Simulation summary

Task: estimate the r2SCAN result for Tc2CaBa2N6 (space group C2/m, monoclinic).
Answer: m*h,b 1.0 m₀, hole effective mass at 7 degrees from the crystallographic a direction 8.0 m₀ and m* of holes at 7° from the normal to (001) 25 m₀

Q: What does r2SCAN give for RaLi2Se2 (space group I4/mmm, tetragonal)?
A: The hole effective mass in the ab plane is 2.2 m₀ and the mh* (∥ c) is 0.39 m₀.

Q: What does r2SCAN+U give for CsPbCrF6 (space group Imma)?
A: The m*h,b is 4.5 m₀, the mh* (∥ c) is 6.5 m₀ and the effective mass of holes in the a direction is 7.1 m₀.

Task: estimate the r2SCAN result for Mo2MnS4 (space group C2/m, monoclinic).
Answer: m*h,b 0.55 m₀, hole eff. mass (30° from [101]) 0.81 m₀ and hole eff. mass (14° from [10−1]) 5.0 m₀

Q: What does r2SCAN+rVV10 give for C20H14S2 (space group P-1, triclinic)?
A: The hole eff. mass (13° from [11−1]) is 38 m₀.

Task: estimate the r2SCAN result for UY2Ba3O9 (space group P-3m1, trigonal).
Answer: hole effective mass in the ab plane 1.6 m₀ and mh* (∥ c) 2.5 m₀

Q: What does r2SCAN+rVV10 give for AlNaCs2Br6 (space group P-3m1, trigonal)?
A: The hole effective mass in the ab plane is 1.5 m₀ and the mh* (∥ c) is 4.5 m₀.

Task: estimate the r2SCAN result for Na2CdO2 (space group P21/c).
Answer: effective hole mass along a direction tilted 4° from the c axis 2.1 m₀, m*h,b 4.8 m₀ and hole effective mass at 4° from the normal to the bc plane 25 m₀

Q: What does r2SCAN+U+rVV10 give for VMgRbBr6 (space group C2, monoclinic)?
A: The hole effective mass at 4° from the normal to the bc plane is 10 m₀, the m*h,b is 12 m₀ and the effective hole mass along a direction tilted 4° from the c axis is 20 m₀.

Task: estimate the r2SCAN+U result for CrK2CsO4 (space group I-42m, tetragonal).
Answer: hole effective mass in the ab plane 7.9 m₀ and mh* (∥ c) 7.2 m₀

Task: estimate the r2SCAN result for OsLa2LiO6 (space group P2_1/c, monoclinic).
Answer: m* of holes at 19° from the normal to (001) 2.3 m₀, m*h,b 3.9 m₀ and hole effective mass at 19 degrees from the crystallographic a direction 5.0 m₀

Q: What does r2SCAN+rVV10 give for 2H-chromium disulfide?
A: The hole effective mass in the ab plane is 5.5 m₀ and the mh* (∥ c) is 6.0 m₀.

Task: estimate the r2SCAN result for Mg2BN2Cl (space group Pbca, orthorhombic).
Answer: m*h,b 5.3 m₀, mh* (∥ c) 8.2 m₀ and effective mass of holes in the a direction 8.8 m₀

Task: estimate the r2SCAN+U result for Cs2RbCrOF5 (space group Fmm2).
Answer: m*h,b 5.5 m₀ and effective mass of holes in the a direction 7.0 m₀

Task: estimate the r2SCAN result for RbLi2Ga2B3O9 (space group P2/c, monoclinic).
Answer: m*h,b 8.2 m₀

Q: What does r2SCAN+rVV10 give for Ti2PS10 (space group P2_12_12, orthorhombic)?
A: The m*h,b is 3.5 m₀, the mh* (∥ c) is 4.5 m₀ and the effective mass of holes in the a direction is 17 m₀.